First-principles data

Crystal, Space group, System, Functional, Remark, Result
NaTl2AlF6, Fm-3m, "(110) surface, 8.8 Å film", HSEsol+SOC, doubtful: it includes the strain energy of another functional's geometry, surface energy 0.34 J/m²
orthorhombic K2PdTe2, "Immm, #71", "(100) surface plane, 12.0 Å film", PET-OMat-S (machine-learned potential), -, surface energy 0.51 J/m²
trigonal TiTa6Nb2, "P-3m1, #164", "(11-20) surface plane, 6.9 Å film", MACE-MPA-0 (machine-learned potential), -, surface energy 2.10 J/m²
tetragonal Nb8Au, "I4/mmm, #139", "(110) surface plane, 13.7 Å film", LDA, doubtful: it includes the strain energy of another functional's geometry, surface energy 2.95 J/m²
VNi2Ga, I4/mmm, -, PBEsol, -, elastic constant C13 204.0 GPa; elastic constant C33 212.9 GPa; elastic constant C44 118.8 GPa; Poisson's ratio (Hill average) 0.399; longitudinal speed of sound in a polycrystal 5.620 km/s; transverse speed of sound in a polycrystal 2.308 km/s
trigonal Cd3HgS2Te2, "P3m1, #156", "(11-20) surface plane, 4.4 Å film", HSE06, -, mean distance to the nearest neighbour 2.538 Å; distance between the film's outermost nuclei 3.101 Å; shortest distance between two atoms 2.461 Å
orthorhombic ZrSnSe4, "Pmn21, #31", "two-dimensional crystal, 1 layer", r²SCAN+D3(BJ), -, mean distance to the nearest neighbour 2.690 Å; height between the outermost atoms 3.159 Å; lattice constant a 3.791 Å; lattice constant b 6.678 Å
tetragonal VWCr2, "P4/mmm, #123", "Ta replacing W (Ta_W), 1 in 8", optB86b-vdW, -, density of states within about 0.4 eV of the Fermi level 0.665 states/eV per atom
rhombohedral RbZn2BO3Br2, "R32, #155", "Se replacing Br (Se_Br), 1 in 8", DD-RSH-CAM, -, net spin moment of the cell 1 μB; largest spin moment on one atom 0.579 μB
rhombohedral ordered Mg1.5Zn1.5La, "R3m, #160", -, TM, -, density of states within about 0.4 eV of the Fermi level 0.436 states/eV per atom
Y3AlInN5, Imm2, -, LAK, -, mean electron effective mass 0.38 electron masses
orthorhombic BaGa4O7, "Pmn21, #31", "Pb replacing Ga (Pb_Ga) (site 2 of 2), 1 in 16", GW (G0W0 from r²SCAN), doubtful, calculated widest gap near the Fermi level 2.205 eV
orthorhombic TiVO4, "Pmc21, #26", -, PET-OMat-S (machine-learned potential), -, volume 16.8 Å³ per atom
tetragonal W4Cr5, "I4/mmm, #139", "neutral interstitial O atom (O_i), 27-atom cell", PBEsol, -, density of states within about 0.4 eV of the Fermi level 0.779 states/eV per atom
Cs2MnSe2, Ibam, "neutral Se interstitial, 30-atom cell, from the pure elements", SevenNet-l3i5 (machine-learned potential), not the ground state, formation energy 0.38 eV
ScZrSe3, P-6c2, -, PBEsol, -, elastic constant C33 135.8 GPa; elastic constant C44 42.91 GPa; Poisson's ratio (Hill average) 0.195; longitudinal speed of sound in a polycrystal 4.199 km/s; transverse speed of sound in a polycrystal 2.585 km/s; elastic Debye temperature 297.7 K
monoclinic tungsten diphosphide, -, -, r²SCAN+rVV10, -, density of states within about 0.4 eV of the Fermi level 0.295 states/eV per atom
hexagonal Ta3CrSe8, "P-6m2, #187", "neutral Se self-interstitial (Se_i), 36-atom cell", HSE06, not the ground state, net spin moment of the cell 11.53 μB; largest spin moment on one atom 3.070 μB
BaSr2CaZr2Ti2O12, R3m, -, PBEsol, doubtful: the cell and its end members may not have kept one structure, energy of mixing from BaSr3Zr2Ti2O12 and BaCa3Zr2Ti2O12 in the R3m structure -0.075 meV/atom
Mn2Fe3Al3, Immm, -, r²SCAN, -, elastic Debye temperature 698.1 K
monoclinic cobalt monogermanide, -, -, r²SCAN, -, volume 13.0 Å³ per atom
orthorhombic Ta3Mo2Rh, "Cmmm, #65", "(010) surface plane, 13.4 Å film", vdW-DF-cx, -, calculated band gap 0.00 eV
orthorhombic Co3Si, "Cmcm, #63", "(110) surface plane, 14.2 Å film", r²SCAN+rVV10, doubtful: it includes the strain energy of another functional's geometry, surface energy 2.40 J/m²
Cs2KRhCl6, Fm-3m, "(110) surface, 14.9 Å film", PBEsol, -, calculated band gap 1.34 eV